Simulation summary

## gaseous CF2BrCF2Br, name: 1,2-dibromotetrafluoroethane
G0W0@ωB97X-D3(BJ)//ωB97X-D3(BJ) results
remark: not checked against measurements
vertical ionization energy from occupied level 21 (counted from the HOMO, degenerate levels as one): 38.8 eV
vertical ionization energy from occupied level 22 (counted from the HOMO, degenerate levels as one): 40.7 eV